First-principles data

| Formula | Symmetry | System | Method | Remark | Result |
|---|---|---|---|---|---|
| rhombohedral Ba2AuO2I | R-3m | neutral gold vacancy, 24-atom host supercell | HSE06 | - | calculated widest gap near the Fermi level 3.049 eV; calculated gap between filled and empty levels 0.114 eV; net spin moment of the cell 1 μB; largest spin moment on one atom 0.114 μB |
| hexagonal ZrCu2Sn | P63/mmc | tantalum on the zirconium site, 1 out of 8 | r²SCAN+SOC | doubtful: it includes the strain energy of another functional's geometry | substitution energy 2.41 eV |
| TiAl3-type VPd3 (100) surface | - | t_film = 3.8 Å | r2SCAN | not the ground state; doubtful: it includes the strain energy of another functional's geometry | surface energy 1.81 J/m2 |
| tetragonal AgGa6 | P4/mmm | neutral gallium vacancy (12-fold site), 28-atom host supercell | LDA | - | density of states within about 0.4 eV of the Fermi level 0.383 states/eV per atom |